First-principles data

Crystal  Symmetry  System  Theory  Remark  Result
gallium aluminum arsenide (Ga2AlAs3)  C2221, #20  substitutional Si impurity at the Ga site (site 1 of 2), 1 in every 8 substituted  PBEsol  doubtful: it relaxed to a cell whose proportions differ from the given one's by over 8%  substitution energy 1.28 eV
UFe2CSi(100) slab  Cmcm, #63  5.5 Å thin film  PBEsol  doubtful  mean distance to the nearest neighbour 2.006 Å; distance between the film's outermost nuclei 3.830 Å; shortest distance between two atoms 1.729 Å
scandium hafnium palladium germanide (Sc2HfPd3Ge3)  Amm2, #38  (010) facet, 11.6 Å thin film  r²SCAN  -  density of states within about 0.2 eV of the Fermi level 0.444 states/eV per atom
intermetallic Pt4Ni5(100) slab  I4/mmm, #139  15.6 Å thin film  EAM (force field)  -  surface energy 2.54 J/m²
intermetallic Mo4NiCuAl10  Pmmm, #47  neutral Mo-on-Al antisite defect (next to 8 Al and 4 Mo), 32-atom cell, μ_i = μ_i(pure element)  optPBE-vdW  doubtful: it includes the strain energy of another functional's geometry  formation energy 1.26 eV
intermetallic Zn3AlGa4  R-3m, #166  -  HSE06  -  calculated band gap 0.00 eV
In7AsSb6  I-4m2  Sn substituting for In (site 2 of 4), 1 in 14  r²SCAN  -  substitution energy 1.04 eV
potassium silver zirconium selenide (KAg3ZrSe4)  P-43m, #215  -  WC  -  calculated widest gap near the Fermi level 1.094 eV; calculated gap between filled and empty levels 1.094 eV